Computed values

- isolated Ir_ad on Ta(110) (biaxial tension, ε = 1.5%): r2SCAN+rVV10 nearest-neighbor Ta distance at the lowest-energy site 2.45 Å, vertical adatom height in the most favourable adsorption site, referenced to the clean surface's outermost atom 1.71 Å, Bader charge at the preferred adsorption site -1.23 e, Hirshfeld spin moment (absolute value) of the adsorbed atom at its global-minimum adsorption site 0.00 μ_B